Computed values

| formula | space group | case | theory | remark | on-site force constant (stiffest axis, with all other atoms held) [eV/Å²] | on-site force constant (middle axis, with all other atoms held) [eV/Å²] | on-site force constant (softest axis, with all other atoms held) [eV/Å²] |
|---|---|---|---|---|---|---|---|
| InP | - | nitrogen–beryllium complex (N(P)–Be(In)), charge +2, Cs symmetry, atom: the defect's N, with 1 Be and 1 P as neighbours | r2SCAN meta-GGA | - | 41.5 | 7.25 | 3.08 |
| Ge | - | sulfur–arsenic complex (S(Ge)–As(Ge)), at the measured lattice, charge +1, C3v symmetry, atom: the defect's S, with 3 Ge as neighbours | r2SCAN meta-GGA | - | 9.37 | 9.37 | 1.72 |
| 4H-SiC | P63mc | P on C's site next to Ti on Si's site, 4H polytype, charge +1, C3v symmetry, atom: the defect's P, with 3 Si and 1 Ti as neighbours | r2SCAN meta-GGA | - | 23.5 | 23.3 | 21.1 |
| AlN | - | nitrogen–nitrogen complex (Nᵢ–Nᵢ), charge +2, Cs symmetry, atom: one of the defect's two N, with 2 N and 1 Al as neighbours | r2SCAN meta-GGA | - | 72.4 | 55.2 | 10.0 |
| HfZrO4 | Pc | N on O's site next to Ta on Hf's site, polar orthorhombic phase, Hf and Zr in alternate (001) planes, charge +2, at a 3-fold site of O, C1 symmetry, atom: the defect's N, with 1 O, 1 Ta, 1 Hf and 1 Zr as neighbours | r2SCAN meta-GGA | - | 24.2 | 14.1 | 9.93 |
| diamond (C) | - | hydrogen–beryllium complex (Hᵢ–Be(C)), charge 0, Cs symmetry, atom: the defect's Be, with 1 H and 4 C as neighbours | r2SCAN meta-GGA | may depend on the cell's size and k-points | 39.3 | 30.6 | 9.22 |
| HfSiO4 | I41/amd | B on Si's site next to La on Hf's site, charge -1, Cs symmetry, atom: the defect's B, with 4 O as neighbours | r2SCAN meta-GGA | - | 30.6 | 25.5 | 18.2 |